We ran optB88-vdW//rev-vdW-DF2 on the reaction Ir(C2H4)2(acac)* → Ir(CH3C(O)CC(CH3)O)(C2H4)2* + H* on Ir(111) precovered with 7.4 Si per nm² (1.61 nm² cell, acac: acetylacetonate) (remark: the same calculation in rev-vdW-DF2 missed its lab check on clean surfaces' barriers; the clean surface's value is doubtful) and found that its transition-state destabilisation relative to the clean surface, both energies referenced to the gas (positive = less stable) is 0.00 eV.
We ran r2SCAN on r2SCAN+rVV10 geometries on reacted O3 (split into O2 (on Si) and H2NO (with NH2 from the slab, with no bond to the surface)) on amorphous Si2N2O with surface densities of 1.7 NH2, 3.4 OH and 3.4 NH per nm² (coverage 0.85 × 10¹⁴ cm⁻²) (remark: one small patch, and a learned potential made the glass; the surface is metastable, as it has a lower form; other products may be lower) and found that its vacuum-level shift upon adsorption (vs. the adsorbate-free surface) is 0.34 eV.
When the (111) face of indium(III) arsenide in F-43m, no. 216 (21.2 Å slab, relaxed (1×1) cell, cleaved between planes 2.65 Å apart, In- and As-terminated faces, topmost As atom of the As-terminated face) is calculated with r2SCAN (remark: may depend on the slab's thickness), the z − z_bulk (z along the outward surface normal) is 0.00 Å, the lateral displacement relative to the bulk-terminated position is 0.00 Å, the Bader effective charge Q is -0.62 e, the shortest As-In interatomic distance is 2.628 Å and the magnetic moment on the atom is 0.31 μ_B.
When the N_{O}–N_{O} complex in m-hafnium dioxide (O sites with 3 Hf ligands, mean bond length 2.08 Å, and 3 Hf ligands, mean bond length 2.08 Å, net spin moment 0 μB when the charge is 0 and 1 μB when it is -1, metastable geometry at charge -1) is calculated with r2SCAN (remark: it has rearranged away from the named sites; one charge is never the lowest (negative U); such barriers missed their lab check, and real ones can be far lower), the classical barrier for electron capture at charge state 0 (configuration-coordinate diagram) is 0.09 eV.
We ran optB88-vdW//rev-vdW-DF2 on the bond-breaking step H2O2* → OOH* + hydrogen adatom on molybdenum (110) with a preadsorbed PF3 density of 3.6 nm⁻² (1.12 nm² surface supercell) (remark: the same calculation in rev-vdW-DF2 missed its lab check on clean surfaces' barriers; only an estimate, as no saddle converged; a reactant or product has no intact minimum; the clean surface's value is doubtful) and found that its transition-state destabilisation relative to the clean surface, both energies referenced to the gas (positive = less stable) is -0.16 eV.
When an O atom (bonded to 1 In, 1 Ga and 2 Zn; 3.10 Å from the defect) at an O vacancy holding one H (charge -1; as H on metal; the missing O was bonded to 2 In, 1 Ga and 1 Zn; nearest metals In at 1.8 Å, Zn at 1.9 Å, Ga at 2.3 Å, In at 2.6 Å and Zn at 3.0 Å) in amorphous InGaZnO4 is calculated with r2SCAN (remark: such values missed their lab check; a learned potential made the glass; it may ionize in a larger cell; metals trap two of the electrons, and in HSE06 such forms are almost never as stable as charge +1; the sign means little, as η is near 1), the oxygen-17 quadrupolar coupling C_Q is -2.16 MHz and the electric field gradient asymmetry parameter is 0.99.
We ran HSE06 on r2SCAN geometries on an O atom (of a hydroxyl; neighbours Zn at 1.98 Å (which has 4 O), Zn at 2.05 Å (4 O), Zn at 2.08 Å (4 O); H at 0.997 Å; 1.0 Å from the defect) at interstitial H (charge +1; as a hydroxyl; nearest metals Zn at 2.4 Å, Zn at 2.4 Å, Zn at 2.5 Å, Ga at 2.6 Å and Zn at 2.6 Å) in a-In–Ga–Zn–O with cation ratio In:Ga:Zn = 1:3:6 (remark: such values missed their lab check; a learned potential made the glass) and found that its oxygen-17 quadrupolar coupling C_Q is -3.88 MHz and its electric field gradient asymmetry parameter is 0.43.
When a near-interface Ga vacancy with added H in an amorphous Al2O3/amorphous InGaZnO4 stack (at a depth of 2.2 Å in amorphous InGaZnO4 from interface 1) is calculated with HISS (remark: one site in one model; the passivant doesn't stay bonded at the defect; includes a wider rearrangement of the stack; an unsure charge correction; the same calculation in HSE06 missed its lab check), the (+4/+2) charge transition level above the VBM of amorphous InGaZnO4 is 1.61 eV.
When tmm ligand loss from adsorbed Ru(tmm)(CO)3, giving Ru(CO)3* + tmm* on Ru(10-15) precovered with 11.8 H per nm² (1.69 nm² cell, tmm: trimethylenemethane) is calculated with RPBE//rev-vdW-DF2 (remark: the clean surface's value is doubtful), the transition-state destabilisation relative to the clean surface, both energies referenced to the gas (positive = less stable) is 2.54 eV.
When the Al_{Sn}–Ta_{Sn} complex in rutile stannic oxide (charge +1, spin 1/2, about Cs symmetry, nucleus: Sn with 6 O at 2.03 to 2.25 Å, 2.25 Å from the atom with the most spin) is calculated with PBEsol on HSE06 geometries (remark: the isotropic part lacks core polarization), the Fermi contact term of the ¹¹⁹Sn hyperfine interaction is 128 MHz and the anisotropic ¹¹⁹Sn hyperfine coupling constant b (A∥ = a + 2b) is 3.80 MHz.
We ran r2SCAN on RuO2 in P42/mnm (rutile-type structure, in shear on (001) along [010], other stresses relaxed) and found that its length of the most stretched Ru–O bond at 17.5% shear strain is 2.039 Å, its length of the most stretched Ru–O bond at 21% shear strain is 2.050 Å, its length of the most stretched Ru–O bond at 24.5% shear strain is 2.060 Å, its length of the most stretched Ru–O bond at 28% shear strain is 2.071 Å, its length of the most stretched Ru–O bond at 31.5% shear strain is 2.084 Å and its length of the most stretched Ru–O bond at 33.7% shear strain is 2.086 Å.
We ran CCSD(T)//ωB97X-D3(BJ) on the metathesis reaction Al(C2H5)2F + Zn(C2H5)2 → Al(C2H5)3 + Zn(C2H5)F in the gas phase (remark: not checked against measurements) and found that its enthalpy change of the reaction at 298 K is 97.1 kJ mol⁻¹.